Calculated properties

When the complex formed by an O-site vacancy and Nb on the Hf site in monoclinic HfO2 [P2_1/c, no. 14] (charge -3, spin 1, on the O site with 3 Hf at a mean 2.08 Å, about C1 symmetry, nucleus: Hf with 6 O at 2.11 to 2.46 Å and 1 Nb at 2.78 Å, 2.78 Å from the atom with the most spin) is calculated with PBEsol on HSE06 geometries (remark: hardly checked against measurements for such a metal; the ground state is unsure; the isotropic part lacks core polarization), the ¹⁷⁷Hf Fermi contact hyperfine interaction is 59.5 MHz and the dipolar ¹⁷⁷Hf hyperfine coupling constant T (A∥ = a_iso + 2T) is 3.98 MHz.